Simulation summary

wurtzite GaN with Zn on 25% of the cation sites and Ti on 25% of the cation sites (stress-free, one quasi-random Ga24Zn12Ti12N48 cell) was studied in HSE (remark: not checked against measurements), where its lattice parameter a equals 3.233 Å and its unit-cell parameter c equals 5.190 Å.

scandium-doped GaN, hexagonal BN-like polymorph with planarity enforced, 33.3% cation-site doping (on a wurtzite-phase (0001) template at -1% epitaxial strain, single quasirandom Ga32Sc16N48 supercell) was studied in LDA (remark: not checked against measurements), where its lattice parameter a equals 3.237 Å and its unit-cell parameter c equals 4.844 Å.

wz-Al0.67Sc0.33N with a cation-site La concentration of 12.5% (stress-free, Al26Sc16La6N48 SQS supercell, one configuration) was studied in GGA-PBEsol (remark: not checked against measurements), where its lattice parameter a equals 3.374 Å and its unit-cell parameter c equals 5.113 Å.

Ca-Zr co-doped wurtzite AlN with 8.33% Ca and 8.33% Zr on the cation sites ((0001) film, in-plane biaxial strain +3%, a single quasi-random Al40Ca4Zr4N48 configuration) was studied in GGA-PBEsol (remark: not checked against measurements), where its lattice parameter a equals 3.310 Å and its unit-cell parameter c equals 4.901 Å.